DFT results

[transition-state theory on PBE0-D3(BJ)] gas-phase reaction AsH2(vinyl) → AsH3 + C2H2 (remark: not checked against measurements): log10 k_uni (s⁻¹) in the high-pressure limit at 200 °C = -26.0, log10 k_uni (s⁻¹) in the high-pressure limit at 300 °C = -19.1, log10 k_uni (s⁻¹) in the high-pressure limit at 400 °C = -14.3
[optB88-vdW//rev-vdW-DF2] adsorbed SiClN(C(CH3)(NCH3))(CH3) on the Si-terminated CoSi2(111) surface (remark: the same calculation in rev-vdW-DF2 missed its lab check): ΔEf (references: CH4(g), NH3(g), SiH4(g), HCl(g), H2(g)) = 1.26 eV